[r²SCAN] orthorhombic Sr9Cd4Bi9 (#55), under biaxial strain of +2% in the (010) plane: density of states within about 0.4 eV of the Fermi energy = 0.288 states/eV per atom, strain-induced change in total energy = 5.223 meV per atom, average in-plane normal stress (+ tensile, − compressive) = 1.140 GPa
[HISS] tetragonal Nb5MnAu4 (#123): density of states within about 0.2 eV of the Fermi energy = 0.506 states/eV per atom
[HSE06] tetragonal PtCoGeSi (#99), fixed PtTiGeSi cell: bulk modulus = 78 GPa
[rev-vdW-DF2] trigonal Sn2ZrS4Te2 (#164), pressure: 4 GPa: density of states within about 0.2 eV of the Fermi energy = 0.394 states/eV per atom